Calculated properties

DFT-r2SCAN predicts that LiY2CuSe4 [P2/m] has a density ρ of 5.06 g/cm3, a formation energy ΔEcp relative to the most competing phases of 2 meV atom⁻¹ and an energy of cohesion of 4.67 eV per atom.
r²SCAN+U predicts that Ruddlesden-Popper Sr3Fe2O6 has a density ρ of 5.14 g/cm3 and a formation energy ΔEcp relative to the most competing phases of -19 meV atom⁻¹.